{"compound": "amorphous InGaZnO4", "system": "Zn atom (bonded to 4 O; 3.62 Å from the defect) at interstitial H (charge -1; as a hydroxyl; nearest metals Ga at 2.2 Å, Zn at 2.3 Å, Ga at 2.7 Å, Ga at 2.7 Å and In at 3.0 Å)", "method": "HSE06 on r2SCAN geometries", "remark": "such values missed their lab check; a learned potential made the glass; metals trap two of the electrons, and in HSE06 such forms are almost never as stable as charge +1", "QCC C_Q for Zn-67 [MHz]": 16.2}